Calculated properties

SrMg2As2(0001) (P-3m1)/BN(0001) (P63/mmc) by r²SCAN+rVV10 with HSE06 band edges → valence offset (film less substrate) 3.48 eV, conduction offset (film less substrate) -0.182 eV
Y2C(0001) (R-3m)/NbTe2(20-1) (C2/m) by r²SCAN+rVV10 → work of separation 2.57 J/m², shortest distance across 3.05 Å, contact potential -1.20 eV
GaSb–In0.25Al0.0625Ga0.6875As0.375Sb0.625 heterointerface (substrate: GaSb(001)) by HSE06 + SOC → electron barrier from the first layer into the second -0.375 eV, hole barrier from the first layer into the second 0.135 eV, calculated first layer's gap 0.589 eV, calculated second layer's gap 0.349 eV
AgGaTe2(110) (I-42d)/Zn2SnO4(010) (Imma) [spinel (110)] by r²SCAN+rVV10 with HSE06 band edges → valence offset (film less substrate) 2.16 eV, conduction offset (film less substrate) 0.402 eV
InSe/SnS vdW heterojunction by HSE06 with r²SCAN's spin-orbit shift → calculated lower sheet's gap 2.13 eV, calculated upper sheet's gap 2.39 eV
I41/a BaWO4(101) on P-3m1 SrMg2As2(10-11) by r²SCAN+rVV10 → work of separation 0.619 J/m², shortest distance across 1.98 Å, interface dipole -1.70 eV
InGaSb2(100) (P-4m2) [zincblende (110)]/YBO3(100) (Cmcm) by r²SCAN+rVV10 with HSE06 band edges → valence offset (film less substrate) 4.07 eV, conduction offset (film less substrate) -2.94 eV
Nb(100) (Im-3m)/HfO2(100) (Pca21) by r²SCAN+rVV10 (remark: this method failed a lab check: work of separation) → work of separation 2.28 J/m²
MgO(100) (Fm-3m)/BiSe2(100) (C2/m) by r²SCAN+rVV10 → work of separation 0.406 J/m², shortest distance across 2.61 Å, interface dipole -0.796 eV
Cu(111) (Fm-3m)/Ga2Se3(010) (Cc), lattice match 2 by r²SCAN+rVV10 → shortest distance across 2.38 Å, interface dipole 0.338 eV
Sc5HfC4 (scandium hafnium carbide) in C2/m by r²SCAN → mass that the first step takes up as Mg 5.4 %
Li3PO4(100) (Pnma)/CaMg2Bi2(10-11) (P-3m1) by r²SCAN+rVV10 → work of separation 0.585 J/m², shortest distance across 2.03 Å, interface dipole -1.22 eV